DFT results

With PET-OMAD-S (machine-learned potential), we obtain for InAl2As2Sb (Imm2) (remark: without LO-TO splitting) an ω<sub>max</sub>(Γ) of 339 cm-1. Calculations on trigonal CaCd<sub>2</sub>Sb<sub>2</sub> (P-3m1) with PBEsol+D3(BJ) (remark: without LO-TO splitting) yield an ω<sub>max</sub>(Γ) of 180 cm-1. Calculations on rhombohedral YSc<sub>4</sub>N<sub>5</sub> (R-3m) with r²SCAN (remark: without LO-TO splitting) yield an ω<sub>max</sub>(Γ) of 647 cm-1. With SevenNet-0 (machine-learned potential), we obtain for HfZr3N4 (Cmmm) (remark: without LO-TO splitting) an ω<sub>max</sub>(Γ) of 482 cm-1.